Computed values

[rev-vdW-DF2//r2SCAN+rVV10] bare TiN(100), trichloro(cyclopentadienyl)hafnium adsorbed, 1.16 nm² cell (remark: not checked against measurements): E_ads of the molecule (negative = bound) = -2.25 eV
[PBE0-D3(BJ)] gaseous LaF: electric dipole moment = 2.22 D, HOMO level = -4.08 eV, calculated HOMO–LUMO gap = 2.44 eV, zero point energy = 3.3 kJ mol⁻¹, standard molar entropy at 298 K = 239 J/(mol K), harmonic frequency of the mode with the highest IR intensity = 560 1/cm
[PBE0-D3(BJ)//ωB97X-D3(BJ)] gas-phase dissociation GeMe(NMe2) → Ge(NMe2) + CH3 (remark: not checked against measurements): bond strength (BDE, 0 K) = 2.64 eV
[HISS] an O vacancy with added 2 H near the interface of amorphous Al2O3 on amorphous InGaZn4O7, 0.2 Å into the amorphous InGaZn4O7 from interface 2 (remark: one site in one model; a lower structure may be missing; includes a wider rearrangement of the stack; not checked against measurements): total binding energy with respect to 2 isolated H atoms (positive = stable), with the charge state held at +2 = 5.94 eV
[LAK + Boltzmann transport] Al-terminated B20 PtAl(110) with a flat, clean surface, cut with its top layer 0.65 Å above the next (Al/Pt) layer, primitive surface cell (remark: the same calculation in r2SCAN missed its lab check on pure metals; leaves out conduction by topological surface states): 1 − p, with p the Fuchs specularity parameter (0 for specular reflection) = 0.320, (ρ_film − ρ0)·t/2 for a thick film with two identical surfaces, averaged over current directions = 22.82 μΩ cm nm, thickness-normalised excess resistivity Δρ·d for one surface of a thick film, current in the [001] direction = 19.43 μΩ cm nm, thickness-normalised excess resistivity Δρ·d for one surface of a thick film, current in the [1-10] direction = 26.21 μΩ cm nm, surface diffuseness 1 − p of the unrelaxed structure (0 = fully specular) = 0.318, (ρ_film − ρ0)·t/2 for a thick film with two identical, totally diffuse surfaces = 71.34 μΩ cm nm
[a mean-field microkinetic model on RPBE//rev-vdW-DF2 (worse than guessing on published processes)] thermal ALD of NiSi on Ni/Si-terminated NiSi(111) from Ni(dmap)2, then SiH2I2, doses: 10 Pa for 2 s then 100 Pa for 10 s, with 5 s purges, dmap: 1-dimethylamino-2-propoxide (remark: this model missed its lab check; the precursor already loosens a ligand as it lands; the model has no sink for the precursor's carbon, so any that stays limits growth; some by-products' volatility is assumed; saturation is unsure, as dense layers rebuild the surface; no growth of NiSi, with solid SiO2 favoured; that may be false, as this functional puts deposition too far uphill): net Ni growth per cycle at 200 °C = 0.00 atoms/nm², net Si growth per cycle at 200 °C = 0.00 atoms/nm²
[LC-ωPBE-D3(BJ)/SMD//B3LYP-D4] Si–Ge bond cleavage in SiH(GeH3)(SiH3)-GeH3 (a cluster model of SiGe) by HF2⁻ in aqueous solution, microsolvated by 3 extra waters, 1 mol/L etchant, associative route (remark: this method missed its lab check; no saddle was found, so a constrained structure stands in for it): ΔG of TS2 vs. separated reactants (Si–Ge cleavage, 25 °C) = 114.3 kJ mol⁻¹
[HSE06] wurtzite AlN in which Mg replaces 2.08% of the cations and O replaces 2.08% of the anions, 0 GPa, Al47MgN47O quasirandom supercell, single configuration (remark: the same calculation in r2SCAN+rVV10 missed its lab check): εxx^∞ (x ⊥ c) = 4.10, high-frequency dielectric constant parallel to the c axis = 4.28
[RPBE//rev-vdW-DF2] the reaction Ti(CH3CH(CH3)O)3(CH3C(CH3)O)* → Ti(CH3CH(CH3)O)3* + CH3C(CH3)O* on Si-terminated C54-TiSi2(111): Ea from the adsorbed reactant = 0.73 eV
[rev-vdW-DF2//r2SCAN+rVV10] otherwise clean Si(001)-2×1 at ε∥ = +3.0%, reaction PH2* → PH* + H* (decomposition of an adsorbed fragment; the group's H moves to a surface Si atom that is two bonds from its site, and its P atom bonds to a surface Si atom that is two bonds from its site) at the two atoms of one dimer (Si-PH2 and Si-H), 2.51 nm² supercell (remark: not checked against measurements; a bare dimer is flat rather than buckled in some state; a structure isn't fully relaxed; its electronic state is in doubt; on this stretched face a flat dimer may be lower): reaction energy = -0.12 eV
[r²SCAN] one extra H2O molecule (intact or dissociated into two OH groups) in amorphous In-Ga-Zn-O (In:Ga:Zn = 1:1:2), at a site beside a void where it rests at charge 0 as two hydroxyls, with O bonded to Ga at 1.88 Å, In at 2.18 Å, and O bonded to Zn at 1.99 Å, Ga at 2.06 Å, Zn at 2.09 Å, Fermi level at the conduction band minimum, against water vapour (remark: a learned potential made the glass; not checked against measurements, and a related check on crystals missed; without dispersion; one site in one model): E_f (q = 0) = -0.79 eV
[transition-state theory on rev-vdW-DF2//r2SCAN+rVV10] bare W(110) slab, tetrakis(dimethylamido)hafnium adsorbed on a full inhibitor layer of butanal (bound by butanal → C4H7O* + ½ H2; 4.0 per nm²), at a gas pressure of 10 Pa, in a 1.48 nm² simulation cell (remark: not checked against measurements; with estimated vibrations): log₁₀ of the equilibrium fractional surface coverage of the undissociated molecule at 250 °C, reactions excluded = -10.6
[ωB97M-V//ωB97X-D3(BJ)] OH⁻ loss from PH(OH)⁻ to form PH in the gas phase (remark: not checked against measurements): ΔE of dissociation at 0 K = 2.89 eV
[r2SCAN+rVV10//rev-vdW-DF2] orthorhombic Rh2Si (111) surface (Pnma, No. 62), outer planes as cut: Si/Si/Rh/Rh at depths of 0.0/0.2/0.3/0.5 Å, axes: 5.5 × 3.9 × 7.4 Å (remark: not checked against measurements): surface energy σ (at mid-range chemical potentials) = 2.50 J m-2
[RPBE//r2SCAN+rVV10] otherwise clean 1 ML Ge/Si(001)-(2×1), reaction Ge2H5* → GeH2* + GeH3* (decomposition of an adsorbed fragment; the group's GeH3 moves to a surface Ge atom that is three or more bonds from its site, and its Ge atom bonds to a surface Ge atom that is bonded to its site) at the two atoms of one dimer (Ge-Ge2H5 and Ge-H), 2.36 nm² supercell (remark: not checked against measurements; other bonds change too): reaction energy = -0.37 eV
[transition-state theory on r2SCAN+rVV10] 4H-SiC(000-1) with bilayer-height steps and H termination away from the reaction site, reaction C2H2(g) → C2H2* (addition to dangling bonds; one C atom bonds to each site) at an atom of a step's edge and a top atom bonded to it (bare Si and bare C), 2.62 nm² supercell (remark: this method missed its lab check on barriers): log10 of the reaction rate per free site in s⁻¹ from the gas at 1 Torr and 1100 °C = 3.4, log10 of the reaction rate per free site in s⁻¹ from the gas at 1 Torr and 1350 °C = 3.4, log10 of the reaction rate per free site in s⁻¹ from the gas at 1 Torr and 1600 °C = 3.4